Simulation summary

crystal  case  method  remark  result
α-cristobalite SiO2(101) at a hydroxyl coverage of 4.9 nm⁻² (one OH per silanol Si)  reaction O-SiH(NMe2)2* + NH2 → O-Si(NMe2)2* + NH3 (hydrogen abstraction by a radical; following O-H* + SiH(NMe2)3 → O-SiH(NMe2)2* + HNMe2; the grafted Si is bonded to one O of the surface), 1.63 nm² cell  HSE06-D3(BJ)//r2SCAN+rVV10 with a ωB97M-V cluster correction  not checked against measurements; no other adsorption site was searched  adsorption energy before reaction (negative if bound) -0.31 eV
Si(111):CH3 (one CH3 bound to each first-layer Si)  etch step (*Si)3Si(CH3) + HF(g) → (*Si)2SiF(CH3) + *SiH (HF breaking the Si-Si back bond), 1.15 nm² cell  r2SCAN+rVV10  not checked against measurements  adsorption energy before reaction (negative if bound) -0.16 eV; reaction energy (from the separated reactants to the product) 0.08 eV